First-principles data

Formula & Case & Method & Remark & A_iso(14N) of the atom with the highest spin population, q = +3 [MHz] \\
\hline
oxygen vacancy with incorporated nitrogen near the interface between amorphous Al2O3 and the amorphous InGaZnO4 beneath it & 2.5 Å into the amorphous InGaZnO4 from interface 2 & HSE & one site in one model; this method missed its lab check & 18.0 \\